Calculated properties

r2SCAN+DMFT at 600 K with a fixed double counting, paramagnetic run on tetragonal NdFe4B4 in P42/n (remark: 4f levels left out; 4f moments left out) finished: paramagnet's gap by DMFT = 0.0 eV, mass enhancement by DMFT = 1.48, electronic heat capacity coefficient γ by DMFT, per formula unit = 32.6 mJ/(mol K²), largest instantaneous local moment along one axis by DMFT = 1.76 μB, paramagnet's largest lasting local moment along one axis by DMFT = 0.32 μB
r2SCAN run on cubic La12Co6Pb in Im-3 finished: volume = 28.1 Å³ per atom
HSE06 run on Sr2Bi2S5 in Pnma finished: theoretical band gap = 1.74 eV
r2SCAN run on triclinic Ba2PbO3 in P-1, (100) surface plane finished: surface energy = 0.25 J/m²
r2SCAN run on trigonal Ti3NbAl2 in P-3m1, (01-11) surface plane finished: surface energy = 2.25 J/m²
r2SCAN run on triclinic CsCO2N4 in P-1 finished: density = 3.16 g/cm³, energy above competing phases = 674 meV/atom, cohesive energy = 4.32 eV/atom
r2SCAN run on triclinic Ti2Ta3W in P-1, (2-11) surface plane finished: surface energy = 2.50 J/m²
r2SCAN run on tetragonal Nb4CoSi in P4/mcc, (100) surface plane, spin-paired calculation finished: surface energy = 2.80 J/m²
r2SCAN run on tetragonal V3Cr2 in I4/mmm finished: bulk modulus = 159 GPa
r2SCAN+U+rVV10 run on rhombohedral K6Li2MnMo6O24·12H2O in R-3m (remark: the magnetic order is undecided) finished: net moment = 0.04 μB per atom
G0W0 with spin-orbit coupling run on monoclinic ZnC5PO3NH6Cl2 in P21/c finished: theoretical band gap = 6.36 eV
r2SCAN run on cubic Mn3CoSi in P213 (remark: the magnetic order is undecided) finished: net moment = 0.68 μB per atom
r2SCAN+rVV10 run on HgIn2Te in R-3m finished: volume = 28.3 Å³ per atom
derived from DFT (r2SCAN) run on monoclinic Cu2SiSe3 in Cc finished: band gap of the r2SCAN run from which G0W0 starts = 0.68 eV
r2SCANh run on cubic MgCd3S4 in P-43m finished: volume = 24.6 Å³ per atom
PBEsol+DMFT at 600 K, paramagnetic run on HfVI6 in R3, double counting: following, bands: pbesol, kelvin: 600 finished: gap of the paramagnet by DMFT = 1.8 eV, paramagnet's largest lasting local moment along one axis by DMFT = 3.05 μB, largest instantaneous local moment along one axis by DMFT = 3.16 μB